Formula & Symmetry & Case & Theory & Remark & Residual electrical resistivity of the up-spin subband alone (initial moments taken as spin up) [uOhm cm] & Spin-resolved residual resistivity for spin opposite to the starting magnetization [uOhm cm] \\
\hline
Cu & Fm-3m & randomly placed Co atoms on Cu sites, 2.9 per 100 lattice sites, begun with parallel moments, atoms at rest, averaged over directions & LDA + Kubo-Greenwood on PBEsol geometries & functionals differ widely on it; a cell was relaxed with other moments than it ended with & 5.9 & 42 \\
dicobalt silicide (Co2Si) & Pnma & random distribution of Si on the Co sublattice, defect concentration 5% on the Co sublattice, 3.1 per 100 sites overall, FM starting configuration, frozen lattice, orientationally averaged & PBEsol + Kubo-Greenwood & may be somewhat high, as the method gives the perfect crystal a resistivity too; unreliable and perhaps mostly an artifact, as the method gives even the perfect crystal a sizable resistivity; the host has few or slow carriers, so it may be off severalfold; any ferromagnetism of this host is weak, and may not be real & 200 & 370 \\
cobalt monoaluminide (CoAl) & Pm-3m & disorder due to antisite defects, S = 0.75 on a scale from 0 (random) to 1 (ordered), ferromagnetic start, no lattice vibrations, directional average & LDA + Kubo-Greenwood on PBEsol geometries & not checked against measurements; functionals differ widely on it; from only two cells & 200 & 480 \\
cobalt disilicide (CoSi2) & Fm-3m & randomly distributed Si vacancies, defect concentration 18% on the Si sublattice, 12.1 per 100 sites overall, FM starting configuration, frozen lattice, orientationally averaged & PBEsol + Kubo-Greenwood & the true value may be far higher, owing to localization; the lattice partly rebuilt itself on relaxing; a cell changed shape, which a film might not allow; not fully relaxed & 530 & 530 \\
Ru2Al3 & I4/mmm & disorder due to antisite defects, S = 0.00 on a scale from 0 (random) to 1 (ordered), ferromagnetic start, no lattice vibrations, directional average & LDA + Kubo-Greenwood on PBEsol geometries & not checked against measurements; the lattice partly rebuilt itself on relaxing; a cell changed shape, which a film might not allow; relaxed without spin & 420 & 420 \\